{"compound": "a-SiO2 (4.1 OH/nm²)", "system": "band of the O-H stretch of hydrogen-bonded OH bonded to Si (the 3rd highest in wavenumber of 3 such; one mode per cell) at the reacting site after the step O-H* + SiMe2(NMe2)2 → O-SiMe(NMe2)2* + CH4, cell area 1.5 nm²", "method": "r²SCAN+rVV10", "remark": "not checked against measurements; one small patch, and a learned potential made the glass; the product may have lower forms", "out-of-plane IR intensity per cell [km/mol]": 490}
{"compound": "Si(100)-(2×1), with one OH and one H on each dimer, and every OH on the same side of the row", "system": "band of the bend of OH bonded to Si (mixed with the rock of CH3 bonded to N; one mode per cell) at the reacting site after the step O-H* + Hf(NEtMe)4 → O-Hf(NEtMe)3* + HNEtMe, 1.2 nm² cell", "method": "rev-vdW-DF2", "remark": "not checked against measurements; the product may have lower forms", "out-of-plane IR intensity per cell [km/mol]": 16}